DFT results

- NaLiAlTi(PO4)3 (C2): r2SCAN shortest P–O bond length 1.50 Å, shortest Al–O bond length 1.82 Å, shortest Ti–O bond length 1.91 Å, shortest Li–O bond length 1.96 Å, shortest Na–O bond length 2.28 Å
- SnMoTi (I4/mmm): r2SCAN average atomic basin volume of titanium from Bader analysis 11.1 Å^3, average atomic basin volume of molybdenum from Bader analysis 18.8 Å^3, average atomic basin volume of tin from Bader analysis 27.2 Å^3